DFT-PBEsol run on ZrO2:Ba (3.12 cat%) in the monoclinic P21/c phase with compensating V_O on 1.56% of sites, ε_xx = ε_yy = +3% referred to the polar phase's (001) plane, this phase's own lowest-energy orientation, one SQS realization, Zr31BaO63 (remark: not checked against measurements) finished: energy above the polar Pca2_1 film = -92.4 meV per formula unit
ωB97M-V//ωB97X-D3(BJ) run on the gas-phase dissociative ionization e⁻ + SiH(NiPr2) → Si(NiPr2)⁺ + H + 2 e⁻ (remark: not checked against measurements) finished: 0 K thermochemical limit for the reaction = 8.93 eV
RPBE//rev-vdW-DF2 run on decomposition of surface-bound Rh(CH3C(O)CHC(CH2)O)(acac) to adsorbed rhodium mono(acetylacetonate) and adsorbed CH3C(O)CHC(CH2)O on the rhodium (211) surface, acac: acetylacetonate (remark: this method puts whole depositions too far uphill) finished: ΔE_r (each adsorbed species calculated separately) = -0.36 eV
r2SCAN + Boltzmann transport with a constant relaxation time run on Ni5Sb2 in C2/m, r2SCAN-optimized geometry with lattice parameters b < c < a (remark: this method missed its lab check on Hall coefficients for a constant mean free path; the mean Hall coefficient's sign depends on the scattering that is assumed) finished: low-field ordinary Hall constant at 295 K, averaged over field directions (positive if hole-like) = 0.431 ×10⁻¹⁰ m³/C
HISS run on near-interfacial V_O defect with one S atom added, a-Al2O3 on a-InGaZnO4, within non-crystalline Al2O3, 0.6 Å from interface no. 1 (remark: one site in one model; includes a wider rearrangement of the stack; its depth differs with its charge; the same calculation in HSE06 missed its lab check) finished: ε(+4/+2) − E_VBM, a-InGaZnO4 = 2.24 eV
DFT-PBEsol run on wz-AlN:Ca,Ge with 8.33% Ca and 8.33% Ge as percentages of all cation sites, stress-free, single Al40Ca4Ge4N48 special quasirandom structure, lowest-barrier path found without constraints for polarization reversal in 48 formula units (remark: not checked against measurements) finished: energy barrier for polarization reversal = 76.2 meV per formula unit
rev-vdW-DF2 run on otherwise H-covered 4H-SiC(000-1) with bilayer steps, band of the antisymmetric Si-H stretch of SiH3 bonded to Si (one mode per cell) at the reacting site after the step SiH4(g) → SiH3* + H* (at an atom of a step's edge and the lower terrace's nearest (bare Si and bare C); with very narrow terraces), 2.6 nm² surface cell (remark: not checked against measurements; the product may have lower forms) finished: I_IR per cell (E ⊥ surface) = 0.0 km/mol
r2SCAN+rVV10 run on a free-standing (100) film of 6 cation layers cut from polar orthorhombic (Pca21) ZrO2, polar axis c, with 1 HCl taken up on each face per 26 Å² cell (remark: not checked against measurements) finished: cation interlayer distance d_1,2, counted from the surface and averaged over the two sides of the slab = 2.654 Å, cation interlayer distance d_2,3, counted from the surface and averaged over the two sides of the slab = 2.650 Å, cation interlayer distance d_3,4, counted from the surface and averaged over the two sides of the slab = 2.646 Å
transition-state theory on r2SCAN+rVV10 run on amorphous Si3N4 with 4.3 NH2 and 4.3 NH per 100 Å² of surface, reaction Ru(tmm)(CO)3 → Ru(tmm)(CO)2* + CO (Ru(tmm)(CO)3 = tricarbonyl(trimethylenemethane)ruthenium) at a full inhibitor layer of acetic acid (bound by AcOH + NH2* → C2H3O2* + NH3; 4.3 per nm²), less one molecule per cell,, 10 Pa gas pressure, 1.16 nm² cell (remark: not checked against measurements; its edge-sharing tetrahedra may be unusually reactive; one patch of a glass that a learned potential made; the slab has a lower form; with estimated vibrations) finished: log10 of the net rate per site in s⁻¹ at 150 °C, ignoring competing reactions = -13.0, log10 of the net rate per site in s⁻¹ at 250 °C, ignoring competing reactions = -10.6, log10 of the net rate per site in s⁻¹ at 350 °C, ignoring competing reactions = -8.9
RPBE//rev-vdW-DF2 run on c-CH2CH2CH2CH2CH2/Ir(211) (remark: the same calculation in rev-vdW-DF2 missed its lab check) finished: adsorption energy E_ads (negative = bound) = 0.15 eV, formation energy relative to CH4(g) and H2(g) = 4.26 eV
CCSD(T)//ωB97X-D3(BJ) run on cleavage of the CFBrI–H bond in gas-phase CHFBrI (remark: not checked against measurements) finished: 0 K bond dissociation energy = 4.05 eV
a collision-limit estimate on r2SCAN-D4//PBE0-D3(BJ) run on gas-phase reaction Os(PF3)5 → Os(PF3)4 + PF3 (remark: not checked against measurements) finished: log₁₀ of the upper-bound high-pressure-limit rate coefficient in s⁻¹ at 200 °C = -4.3, log₁₀ of the upper-bound high-pressure-limit rate coefficient in s⁻¹ at 300 °C = -0.1, log₁₀ of the upper-bound high-pressure-limit rate coefficient in s⁻¹ at 400 °C = 2.8
r2SCAN+rVV10//rev-vdW-DF2 run on Co(CO) adsorbed on the mixed cobalt/silicon-terminated (100) face of CoSi already covered with 8.5 SiCl species per square nanometer, supercell area of 1.17 nm² (remark: the same calculation in rev-vdW-DF2 missed its lab check on clean surfaces; the layer rearranges into a higher form than its reference, and a lower one may exist; the search may have missed a lower arrangement of the layer; the slab's lower magnetic state isn't used) finished: ΔE_form (ref. Co(s), CH4(g), H2O(g), H2(g)) = 1.32 eV
DFT-r2SCAN run on cubic boron arsenide, Co_B, minimum-energy configuration at every charge state (remark: not checked against measurements) finished: charge-state -1 relaxation volume, Fermi level pinned to the valence band edge = 11.5 Å³, V_rel (q = -1, E_F = CBM) = 12.6 Å³, dΔE_f/dε for (001) in-plane biaxial strain (positive in tension), q = -1, ε_F = 0 at the VBM = -155 meV/%, formation energy change per unit tensile strain under [110] uniaxial stress, q = -1, E_F at the valence band maximum = -76 meV/%
LAK + Boltzmann transport with a constant relaxation time run on D022 TaPd3, r2SCAN-relaxed structure (remark: the same calculation in r2SCAN missed its lab check on Hall coefficients for a constant mean free path) finished: ordinary Hall coefficient for B ∥ a and ω_cτ ≪ 1 at 295 K (R_H < 0 for electrons) = 2.69 ×10⁻¹⁰ m³/C, initial slope dρ_H/dB of the ordinary Hall resistivity at 295 K for B ∥ c (negative if electron-like) = 3.82 ×10⁻¹⁰ m³/C, low-field ordinary Hall constant at 295 K, averaged over field directions (positive if hole-like) = 3.07 ×10⁻¹⁰ m³/C
r2SCAN-D4//ωB97X-D3(BJ) run on gas-phase electron-impact dissociative ionization Cl2O + e⁻ → Cl⁺ + ClO + 2e⁻ (remark: not checked against measurements) finished: 0 K thermochemical limit for the reaction = 14.36 eV